DFT results

Crystal & Case & Theory & Remark & E_B(C 1s) (adsorbate-free surface E_vac = 0, calibrated to one experimental line) [eV] \\
\hline
am-SiO2 with a surface OH concentration of 4.1 per nm² & C atom (in a molecule with no bond to the surface; bonded to H and 2 C; one of 3 alike) of intact adsorbed pyridine, areal coverage of 0.69 per square nanometer & HSE06 ΔSCF on r2SCAN+rVV10 geometries & its lab check passed, but had no case like this; one small patch, and a learned potential made the glass; the surface is metastable, as it has a lower form & 290.59 \\